Calculated properties

crystal; symmetry; case; theory; remark; result
H-covered Si(001)-2×1, strained by −1.5% in its plane; -; "reaction C (second layer) + Si (top layer) → C (top layer) + Si (second layer) (direct exchange between the top two layers; the two bonded atoms swap places directly, with no adatom or vacancy to help), 2.29 nm² cell"; r²SCAN+rVV10; "not checked against measurements; a spin crossing wasn't calculated; a structure isn't fully relaxed; its electronic state is in doubt"; "energy barrier 3.14 eV; barrier for the reverse reaction 3.46 eV"
gas-phase ion-pair formation e⁻ + InMe3(CO) → InMe2(CO)⁺ + CH3⁻ + e⁻; -; -; CCSD(T)//ωB97X-D3(BJ); not checked against measurements; E_th (thermochemical, 0 K) 8.33 eV
the aqueous cleavage of the Ge-Ge bond of Ge(GeH3)(OH)2-GeH3 (a cluster model of germanium) by NH3; -; 3 further explicit waters, etchant at 1 mol/L, direct path with no adduct; ωB97M-V/C-PCM//B3LYP-D4; "this method missed its lab check; ωB97M-V's barriers for Ge and SiGe are far above those from measured etch rates"; "Gibbs energy of activation at 25 °C taken as the largest increase from the reactants or any preceding minimum 135.1 kJ mol⁻¹; log10(k_Eyring/s⁻¹) per bond at 25 °C with 1 mol/L etchant -10.9"
CH2C(O)CHC(CH2)O adsorbed on Ni(111); -; -; rev-vdW-DF2; -; "shortest C-Ni distance (adsorbate C, surface Ni) 2.01 angstrom; shortest O-Ni distance (adsorbate O, surface Ni) 1.94 angstrom; length of the longest C-C bond within the adsorbed species 1.47 angstrom; longest C-O bond length in the adsorbate 1.36 angstrom"
dissociation of Mo(HBr)NBr* into MoNBr* and HBr* on Mo/N-terminated β-Mo2N(001); -; -; r²SCAN+rVV10//rev-vdW-DF2; the same calculation in rev-vdW-DF2 missed its lab check; energy barrier for the surface reaction from the adsorbed initial state 0.24 eV
Ca-doped, O-deficient tetragonal HfO2 (P42/nmc) with Ca on 6.25% of cation sites and compensating vacancies on 3.12% of O sites; -; clamped to the polar phase's (111) plane at 0% biaxial strain, in its own lowest orientation, one quasi-random Hf30Ca2O62 cell; r²SCAN+rVV10; "not checked against measurements; the tetragonal cell is distorted, and is tetragonal only on average"; "shortest cell edge in the pseudocubic setting 5.092 angstrom; middle pseudocubic lattice parameter 5.116 angstrom; length of the longest pseudocubic cell edge 5.146 angstrom"
phosphosilicate glass with one P to eight Si (modelled as Si32P4O74); -; reaction P-O + H2 → P-H + H-O of one molecule with one P-O bond, at one 1.57 Å bond picked as typical, with the attacked P bonded to 4 O, and the leaving O to 1 P and 1 Si at an angle of 153° to the bond, in the product; r²SCAN+rVV10; the glass is a bond-switching model; "interatomic distance from the attacked P center to the leaving-group O 2.65 angstrom; d(P–H) between the attacked atom and the attacking atom from the molecule 1.39 angstrom; H(attacking)–H(transferred) distance 2.76 angstrom; leaving O–transferred H separation 0.97 angstrom"
hydroxylated MgO(111), with 13.1 bridging OH per nm²; -; "N atom (in C6H6N; bonded to H and C, and to 3 Mg of the surface; donating 2 H bonds to O) of the adsorbed product of the step OH* + aniline → NHPh* + H2O, coverage 1.09 per nm²"; r²SCAN on r²SCAN+rVV10 geometries; the product may have lower forms; "Bader effective charge of nitrogen in the ground state -1.51 e; atoms-in-molecules (AIM) charge on N with the core vacancy present and its charge counted -1.35 e; number of electrons gained by the adsorbate on core-hole formation from Bader analysis, which overestimates the charge transfer 0.15"
H2O on the chlorinated (-111) surface of monoclinic HfO2, carrying 2.3 terminal and 6.9 bridging Cl per nm²; -; coverage 0.76 per nm², intact; RPA+rSE@PBEsol//r²SCAN+rVV10; not checked against measurements; adsorbate binding energy E_b (more negative = stronger binding) -0.44 eV
a bilayer of WSSe (S-W-Se from the bottom) on MoSSe (S-Mo-Se from the bottom) in AbA CbC stacking; -; sites lettered from the bottom, anions in capitals, strained to a common lattice; r²SCAN+rVV10; not checked against measurements; "Γ-point valence band edge referenced to the upper vacuum level -4.695 eV; fraction of the VBM state localized on layer 1 from the bottom 78 %; fraction of the VBM state localized on layer 2 from the bottom 22 %; conduction band edge at K with respect to the vacuum level above the slab -3.466 eV; projected weight of the lowest-energy conduction band state on layer 1 from the bottom 0.00 %; projected weight of the lowest-energy conduction band state on layer 2 from the bottom 100 %"
nitrogen vacancy near the interface of silicon (001) with Si4O5N2; -; 3.0 Å into the amorphous Si4O5N2 from interface 2, at a site bonded to 3 Si; r²SCAN; "one site in one model; shallow levels aren't counted; the defect moves or rebonds away from this site"; "charge state of lowest formation energy with E_F at the silicon valence band edge 1 e; most stable charge state for a Fermi level at the Si conduction-band edge -1 e"
a-Si3N4 with 4.3 NH2/nm² and 4.3 NH/nm²; -; "bis(ethylcyclopentadienyl)ruthenium adsorbed on a full inhibitor layer of dichlorodimethylsilane (bound by SiMe2Cl2 + H* → SiC2H6Cl* + HCl; 2.6 per nm²), less one molecule per cell,, 1.16 nm² cell"; transition-state theory on r²SCAN+rVV10; "not checked against measurements; one patch of a glass that a learned potential made; the slab has a lower form; with estimated vibrations"; "activation energy for molecular desorption from the Arrhenius equation at 250 °C 0.81 eV; lg(A/s⁻¹) for desorption of the undissociated molecule, T = 250 °C 18.2; log10 of the rate coefficient for molecular desorption in s⁻¹ at 150 °C 8.5; log10 of the rate coefficient for molecular desorption in s⁻¹ at 250 °C 10.4; log10 of the rate coefficient for molecular desorption in s⁻¹ at 350 °C 11.7"
Si (elemental silicon); -; substitutional Re impurity, charge -1; r²SCAN; -; Re displacement from the ideal lattice site 0.01 angstrom
the gas-phase reaction MnBr → Mn + Br; -; -; a collision-limit estimate on PBE0-D3(BJ); not checked against measurements; "log10 of the upper-bound first-order rate constant (s⁻¹) in the high-pressure limit at 200 °C -20.2; log10 of the upper-bound first-order rate constant (s⁻¹) in the high-pressure limit at 300 °C -14.2; log10 of the upper-bound first-order rate constant (s⁻¹) in the high-pressure limit at 400 °C -10.0"
β-Ga2O3; C2/m; Ni on Ga's site, charge 0, spin 1/2, on the Ga site with 6 O at a mean 2.00 Å, about C1 symmetry, nucleus: O with 3 Ga at 1.88 to 2.13 Å and 1 Ni at 1.89 Å, 1.89 Å from the atom with the most spin; DD-PBE0 on HSE06 geometries; -; "isotropic part of the ¹⁷O hyperfine tensor -5.61 MHz; A_dip(¹⁷O) (A∥ = A_iso + 2A_dip) 3.89 MHz; Voronoi spin population of the atom -0.033 electrons"
the reaction ScI* → Sc* + I* on Al/Sc-terminated Al3Sc(111) precovered with 13.8 Al per nm²; -; 1.16 nm² cell; harmonic transition-state theory on r²SCAN+rVV10//rev-vdW-DF2; "the same calculation in rev-vdW-DF2 missed its lab check on clean surfaces' barriers; the saddle has no imaginary mode on a rigid slab"; "log10 of the rate constant of the forward reaction in s⁻¹ at 200 °C 0.3; log10 of the rate constant of the forward reaction in s⁻¹ at 300 °C 2.4; log10 of the rate constant of the forward reaction in s⁻¹ at 400 °C 4.0; 300 °C reverse rate constant per site at unit coverages, log10(k/s⁻¹) 12.2"